Computed values

compound & case & method & remark & result \\
\hline
H loss from C2H5* to give CH3CH* and H* on the Al-terminated (110) facet of Al3Ti already carrying 10.7 C adatoms per nm² & periodic surface cell of 1.4 square nanometres & harmonic transition-state theory on RPBE//rev-vdW-DF2 & the surface itself rearranges; the layer rearranges into a lower form than its reference; the layer has a lower arrangement that the search missed; the barrier may be too high, as the path starts above the reactants' lowest state; counts from the reactant's rearranged layer; the top may be too high, as its layer is in a higher form than the reactant's; may include a further rebuilding of the surface & log10 of the forward rate constant in s⁻¹ (200 °C) -9.9; log10 of the forward rate constant in s⁻¹ (300 °C) -6.0; log10 of the forward rate constant in s⁻¹ (400 °C) -3.3 \\
amorphous In-Ga-O with In:Ga = 1:5 & O atom (bonded to 3 Ga at 1.83 to 1.91 Å), quenched sample no. 4, free of defects & LAK on r2SCAN geometries & such values missed their lab check; a learned potential made the glass & quadrupole coupling C_Q of ¹⁷O 4.77 MHz \\
F_O in amorphous In-Ga-Zn-O (In:Ga:Zn = 1:4:1) & oxygen position formerly bound to gallium (1.82 Å), zinc (1.96 Å) and indium (2.08 Å) & HISS & a learned potential made the glass; not checked against measurements; one site in one model & Fermi level, counted upwards from the conduction band minimum, at which the ion takes two electrons and parts into a neutral O vacancy and a distant ion (charge +1) -0.41 eV \\
F adsorbed on clean Si(111)-2×2 (adatom and rest-atom structure), 1.3 atoms/nm² & reaction HF(g) → F(surface) + 1/2 H2(g), in-plane supercell area: 1.53 nm2 & RPBE//r2SCAN+rVV10 & r2SCAN+rVV10 missed its lab check on metals & mean reaction energy (from zero up to this coverage) -1.66 eV \\